* Co₂YB₂ (I4/mmm, tetragonal), J ⟂ [010] within the (101) surface plane, single crystal, Fuchs-Sondheimer-type diffuse surfaces with p = 0: r2SCAN + a Boltzmann size-effect model (remark: not checked against measurements; its bulk resistivity comes from a calculation that missed its lab check) ρ(295 K) of a square wire, w = h = 5 nm 30.4 uOhm cm, ρ(295 K) of a square wire, w = h = 10 nm 20.2 uOhm cm, ρ(295 K) of a square wire, w = h = 20 nm 14.9 uOhm cm